Simulation summary

Formula & Space group & Case & Theory & Remark & Result \\
\hline
gallium(III) arsenide (GaAs) & - & C incorporated on the As sublattice complexed with antisite Ga on the As sublattice, charge +1, Cs symmetry, local vibrational mode: the highest of 3 & PBEsol at r²SCAN's lattice & the structure may be metastable in r2SCAN; the ground state's spin is unsure & harmonic vibrational frequency (64-site supercell, single k-point) 575 cm-1 \\
bare W(110) & - & Ti atom (bonded to 4 N) of intact adsorbed Ti(NMe2)4, coverage 0.88 per nm² & PBEsol ΔSCF on r²SCAN+rVV10 geometries & its lab check passed, but had no case like this; its calibration, in a metal, may not carry over; at best metastable, as a reacted form is lower; less sure for a transition metal in a compound & Ti 2p3/2 binding energy (referenced to the Fermi level, calibrated to one measured line) 454.69 eV \\
gas-phase formation of Mo(OH)2F4 and HF from Mo(OH)F5 and H2O by protonolysis & - & - & CCSD(T)//ωB97X-D3(BJ) & the same calculation in ωB97M-V missed its lab check on transition metals' reaction enthalpies & 298 K reaction enthalpy 1.9 kJ mol⁻¹ \\
ScF3 (100) facet at its site of sixfold coordination & - & reaction Sc(NMe2)2* + F* → Sc vacancy + ScF(NMe2)2(g) at a top Sc atom (originally bonded to 6 F), 1.62 nm² surface cell & RPBE//r²SCAN+rVV10 & not checked against measurements; a state may be metastable; includes a rearrangement of the surface; the vacancy's form may be peculiar to r2SCAN+rVV10 & etch product desorption energy 3.08 eV \\
MgO(100) slab, bare before O was replaced by 2 F at 8.5 per nm² & - & recoil ejection of MgF4 from the surface, kick along the outward normal to the group MgF4 as a whole with ligands that it shared with its neighbours, which has 1 Mg-O and 6 F-Mg bonds to the surface and whose Mg is outermost, 1.41 nm² cell at 0 K & RPBE on r²SCAN geometries & not checked against measurements; may be of another electronic state than r2SCAN's & unrelaxed removal energy of neutral MgF4 (all atoms fixed) 15.92 eV \\
molybdenum (Mo) & Im-3m & randomly distributed substitutional I on Mo sites, concentration of 3.0 per 100 host sites & PBEsol & - & mass per unit volume 10.5 g/cc; ΔV/V0 vs. the defect-free crystal with equal site count (uncertainty ≥ 0.5 percentage points) 0.9 % \\
indium(III) phosphide (InP) & - & As incorporated on the In sublattice, charge state +1, 1 unpaired electron, free-carrier scattering neglected, defect concentration 1 × 10²⁰ cm⁻³ & HSE06 (partly with r²SCAN force constants) + T-matrix and Boltzmann transport & the same calculation in r2SCAN missed its lab check on dopants that give free carriers; the defect's scattering is probably a little low; leaves out scattering by the defect's spin or reorientation; from a small supercell, whose images affect the defect strongly & phonon thermal conductivity at 300 K with mean free paths limited to 20 nm by boundary scattering 3.62 W m-1 K-1; phonon thermal conductivity at 300 K with mean free paths limited to 100 nm by boundary scattering 7.10 W m-1 K-1; phonon thermal conductivity at 300 K with mean free paths limited to 1000 nm by boundary scattering 11.8 W m-1 K-1 \\
cobalt (Co) & P6_3/mmc & cleavage along a (0001) plane doped with Bi at Co sites, 4.78 Bi atoms/nm² (1 per 4 primitive surface cells), charge-neutral supercell, cleaved between atomic layers 1.98 Å apart & PBEsol & - & cohesive stress at a rigid separation of 0.25 Å 21.6 GPa; cohesive stress at a rigid separation of 0.45 Å 26.4 GPa; cohesive stress at a rigid separation of 0.51 Å 26.5 GPa; cohesive stress at a rigid separation of 0.65 Å 25.7 GPa; cohesive stress at a rigid separation of 0.9 Å 21.6 GPa; cohesive stress at a rigid separation of 1.4 Å 12.6 GPa \\
O2 adsorbed on α-Al2O3(1-102) fluorinated to 8.2 terminal (μ1) F and 8.2 bridging F per nm² & - & intact molecule, surface coverage 0.82 nm^-2 & r²SCAN+rVV10 & not checked against measurements; the surface is metastable, as it has a lower form & adsorption energy, defined as E(adsorbate/surface) − E(surface) − E(free adsorbate) -0.14 eV \\
bare Rh(111) & - & ordered monolayer of the alcohol C10H5F17O (R-OH → RO* + ½ H2, R = 1H,1H,2H,2H-perfluorodecyl) & rev-vdW-DF2 & not checked against measurements; a small difference, which magnifies errors & differential reaction energy per molecule from 2.30 to 2.68 molecules/nm² (negative = favorable) -1.5 eV; differential reaction energy per molecule from 2.68 to 3.22 molecules/nm² (negative = favorable) -0.8 eV \\
[Y(C6H4O2)(H2O)7]⁺ = [Y(C6H4O2)(OH)(H2O)5] + H2O + H⁺ (aqueous) & - & ligand, in any protonation state: catecholate & LC-ωPBE-D3(BJ)/SMD//B3LYP-D4 with no outer waters and a literature proton hydration energy & the same calculation in ωB97M-V/SMD missed its lab check; the method's mean absolute error on like measurements is 4.1 log units & pK_a at 25 °C 9.2 \\
SiO2(101) (α-cristobalite, single SiOH: 4.9 nm⁻²) & - & O atom (in C6H16O4V; bonded to H and V; accepting 2 H bonds from O, donating an H bond to O; one of 2 alike) of the adsorbed product of the step O-VO(OiPr)2* + H2O → O-V(OH)2(OiPr)2* (earlier: VO(OiPr)3 binds at O-H and loses OiPr as iPrOH), surface coverage 0.61 nm⁻² & r²SCAN ΔSCF on r²SCAN+rVV10 geometries & not checked against measurements; the product may have lower forms & core-level O 1s binding-energy shift (relative to O bonded to V in gaseous VO(OiPr)3) 0.76 eV; initial-state part of the O 1s shift (relative to O bonded to V in gaseous VO(OiPr)3) 0.75 eV; final-state (screening) part of the O 1s shift (relative to O bonded to V in gaseous VO(OiPr)3) 0.01 eV \\
β-Si3N4(0001) with OH and NH coverages of 6.0 and 6.0 nm⁻² & - & etch step (*N)2(*NH)Si(OH) + H2O(g) + H2O(g) → (*N)2Si(OH)2···*NH2 + H2O(g) (H2O adding across the Si-N back bond (to *NH), with a second H2O as the proton's relay), 1.50 nm² surface cell & r²SCAN+rVV10 & the surface is metastable, as it has a lower form & dipole change Δμ per cell along the outward surface normal (TS minus starting surface) 0.47 e Å; shift in the out-of-plane dipole per cell relative to the pre-step surface (positive toward vacuum, after reaction and loss of any volatile product) 0.38 e Å \\
Ta in place of Al at the Σ11 (113)[1-10] symmetric tilt boundary of an L1_2 Al3Sc bicrystal & - & 1 solute atom per 1.11 nm² & RPBE & not checked against measurements & solute-induced change in the work of separation per solute atom in the Rice-Wang model, solute staying where cleavage leaves it (negative = embrittling) 2.07 eV \\
As on Ga's site with added H near the interface of Al2O3 on cation-terminated In0.5Ga0.5As(001) & - & 9.3 Å deep in In0.5Ga0.5As, measured from interface 2, its cation-terminated (001) bottom face adjoining Al2O3 & r²SCAN & one site in one model; shallow levels aren't counted; the passivant doesn't stay bonded at the defect & q (E_VBM ≤ EF ≤ E_CBM, In0.5Ga0.5As) 1 e \\
BiSbTe3 & P2/m & B incorporated on the Bi sublattice, ordered structure, atoms exchanged with the bulk elements & r²SCAN+rVV10 with HSE06 band edges & an unsure finite-size correction; not checked against measurements & defect formation energy E^f for a mid-gap Fermi level 2.24 eV; q minimizing the formation energy E_f(q) at EF = Eg/2 above the VBM 0.00 e \\
C migration (outward) at ZrSi2(021) (Si termination) & - & axes c < a < b, 1.6 C atoms/nm², from its most stable site 2.58 to 5.16 Å deep to that up to 2.58 Å deep & r²SCAN+rVV10 on rescaled rev-vdW-DF2 geometries & not checked against measurements & overall ΔE‡ (no ZPE correction) 0.90 eV \\
β-gallium(III) oxide & - & Zn incorporated on the Ga sublattice complexed with interstitial H, charge +1, spin 1/2, on the Ga site with 4 O at a mean 1.84 Å, about C1 symmetry, nucleus: Ga with 6 O at 1.92 to 2.06 Å, 2.04 Å from the atom with the most spin & PBEsol on HSE06 geometries & - & local spin population from Voronoi analysis -0.004 electrons \\
bixbyite indium(III) oxide & Ia-3 & Ag incorporated on the In sublattice, charge +1, spin 1/2, on the In site with 6 O at a mean 2.18 Å, about Ci symmetry, nucleus: In with 6 O at 2.12 to 2.26 Å, 3.34 Å from the atom with the most spin, mean of 2 alike & DD-PBE0 on HSE06 geometries & the isotropic part lacks core polarization & indium-115 isotropic HFC constant -13.8 MHz; ¹¹⁵In anisotropic HF coupling A_aniso (A∥ = A_iso + 2A_aniso) 0.07 MHz \\
F out-diffusion at the Si-terminated C49-TiSi2(021) surface & - & axes a < c < b, 1.2 F atoms/nm², from its most stable site up to 2.37 Å deep to that on the surface & r²SCAN+rVV10 + harmonic transition-state theory on rescaled rev-vdW-DF2 geometries and vibrations & not checked against measurements; the real surface would probably be partly covered by its own adatoms; a host atom moved far off its site; metastable, as a structure with a displaced host atom lies lower & log10 k (k in s⁻¹) at 200 °C 9.4; log10 k (k in s⁻¹) at 300 °C 10.0; log10 k (k in s⁻¹) at 400 °C 10.4 \\
GaN & P63mc & Be on Ga's site at the perfect basal screw dislocation, Burgers vector 1/3⟨11-20⟩, line along ⟨11-20⟩, core structure: shuffle set, in the middle of a six-membered ring, one defect per 12.7 Å of line & HSE06 on r²SCAN geometries & the same calculation in r2SCAN missed its lab check in Si & segregation energy to the dislocation for charge state -1, sign chosen so that positive means attraction 0.78 eV \\
lone silicon adatom on monolayer WS2 & - & - & transition-state theory on r²SCAN+rVV10 & this method missed its lab check on barriers; a lower route may have been missed; assumes that the spin changes freely along the path & rate constant k_hop(25 °C) per path, easiest direction 220000 s⁻¹; rate constant k_hop(100 °C) per path, easiest direction 5e+06 s⁻¹; rate constant k_hop(250 °C) per path, easiest direction 1.7e+08 s⁻¹; rate constant k_hop(400 °C) per path, easiest direction 1.2e+09 s⁻¹ \\
amorphous In-Ga-Zn oxide (In:Ga:Zn = 1:4:1) & - & H atom (neighbours Ga at 1.55 Å (which has 3 O); nearest O at 2.73 and 2.88 Å; H at 2.28 Å) at an O vacancy holding two H (charge 0; as two H on metals; the missing O was bonded to 3 Ga; nearest metals Ga at 2.1 Å, Ga at 2.3 Å, Ga at 2.9 Å, Zn at 3.0 Å and Ga at 3.2 Å) & HSE06 on r²SCAN geometries & such values missed their lab check, which had only other elements; a learned potential made the glass; includes a lasting rearrangement of the glass & ²H C_Q 0.076 MHz; asymmetry ηQ of the quadrupole coupling tensor 0.02 \\
hydroxylated wurtzite ZnO(10-10), with 3.0 terminal OH, 3.0 bridging OH and 3.0 H2O per nm² & - & reaction O-H* + MoO2Cl2 → O-MoO2Cl* + HCl (first ligand exchange), 1.34 nm² supercell & rev-vdW-DF2//r²SCAN+rVV10 & not checked against measurements; other bonds change too & energy of reaction ΔEr (reactants and products both separated) -0.34 eV; energy of the adsorbed products relative to the separated reactants, prior to desorption -0.52 eV; gaseous product desorption energy 0.18 eV \\